Simulation summary

Crystal, Case, Method, Remark, ΔE_mix vs. isostructural 2D Sc₂SeTe₂ and 2D Sc₂SeS₂ [meV/atom]
Sc₄Se₂Te₃S, 2D form, PET-OMAD-S (machine-learned potential), -, 28.12
Sc₆Se₃Te₄S₂, 2D form, DFT (PBEsol), doubtful: the cell and its end members may not have kept one structure, 28.64
Sc₆Se₃TeS₅, 2D form, HSE03, doubtful: it includes the strain energy of another functional's geometry, 4.503